Simulation summary

1. isolated neutral Cr–Mn diatomic system, lowest-energy state found, with respect to the isolated atoms: scalar-relativistic ωB97M-V (remark: not checked against measurements) energy relative to the separated atoms at R = 1.1 Å 28.97 eV, energy relative to the separated atoms at R = 1.2 Å 15.99 eV, energy relative to the separated atoms at R = 1.3 Å 9.087 eV, energy relative to the separated atoms at R = 1.4 Å 5.677 eV, energy relative to the separated atoms at R = 1.5 Å 3.977 eV, energy relative to the separated atoms at R = 1.6 Å 3.100 eV
2. isolated neutral Kr–Tc diatomic system, lowest-energy state found, with respect to the isolated atoms: scalar-relativistic Hartree-Fock (remark: not checked against measurements) energy relative to the separated atoms at R = 0.7 Å 758.0 eV, energy relative to the separated atoms at R = 0.8 Å 477.4 eV, energy relative to the separated atoms at R = 0.9 Å 307.2 eV, energy relative to the separated atoms at R = 1 Å 199.7 eV, energy relative to the separated atoms at R = 1.1 Å 130.6 eV, energy relative to the separated atoms at R = 1.2 Å 87.46 eV